1. BaGe₇P₁₂ [R3̄, rhombohedral]: r2SCAN+rVV10 mass density 3.93 g/cm³, formation energy with respect to competing phases -32 meV atom⁻¹, cohesive energy of the solid 3.89 eV/atom